Calculated properties

crystal & case & method & remark & back-bond strength as mean ICOHP before modification, Pd–Pd bonds that stay intact at surface Pd bonding to 1 added F [eV] & ICOHP_avg,after of retained Pd–Pd back bonds for surface Pd coordinated by 1 added F [eV] \\
\hline
initially bare Pd(111), after adsorbing 5.1 F per nm² & 0.79 nm² cell & r2SCAN+rVV10 & from a provisional projection; its electronic state is in doubt; r2SCAN+rVV10's magnetism here may be an artefact & -0.91 & -0.85 \\